- scheelite-type yttrium chromate(V): r²SCAN+U hole mass (in the ab plane) 4.2 m_e, hole mass (along c) 42 m_e
- K₄HgSb₂ (R-3m): r²SCAN+rVV10 hole mass (in the ab plane) 2.5 m_e, hole mass (along c) 6.2 m_e